GePN3 (P21) by r2SCAN shifted to the HSE06 gap -> refractive index for 589 nm light polarised parallel to the a-axis 2.02, refractive index n along [010] at λ = 589 nm 2.03, refractive index at 589 nm normal to the ab plane 2.13
Cl6 Cs1 I1 Mn1 (C2) by r2SCAN+U+rVV10 shifted to the HSE06 gap -> refractive index at 589 nm at 31° to the c axis 1.73, refractive index n along [010] at λ = 589 nm 2.39, refractive index for 589 nm light polarised at an angle of 45° to the a-axis 2.47
K4 O8 Ru1 Sc3 (R-3m) by r2SCAN shifted to the HSE06 gap -> ordinary refractive index at 589 nm 2.04, RI at 589 nm (along c) 1.89
Sn4O(PO4)2 (P21/c) by r2SCAN shifted to the HSE06 gap -> refractive index at 589 nm at 7° to the c axis 2.02, RI at 589 nm (almost normal to the bc plane) 2.05, refractive index n along [010] at λ = 589 nm 2.07
MgB4O5(OH)4·7H2O (P-1) by r2SCAN+rVV10 shifted to the HSE06 gap -> n (λ = 589 nm, E at 30° to b) 1.46, refractive index at 589 nm at 27° to the c axis 1.49, refractive index for 589 nm light polarised at an angle of 40° to the a-axis 1.50
Ba1 In1 Sb1 (Cm) by r2SCAN+rVV10 shifted to the HSE06 gap -> RI at 589 nm (along c) 3.49, refractive index n along [010] at λ = 589 nm 4.35, index of refraction for 589 nm light polarized perpendicular to the bc-plane 4.31
Ba2 F3 I1 (P-3m1) by r2SCAN shifted to the HSE06 gap -> ordinary refractive index at 589 nm 1.79, RI at 589 nm (along c) 1.81
Al2 Ba1 Se2 Te2 (Cccm) by r2SCAN+rVV10 shifted to the HSE06 gap -> refractive index for 589 nm light polarised parallel to the a-axis 2.59, refractive index n along [010] at λ = 589 nm 2.53, RI at 589 nm (along c) 2.37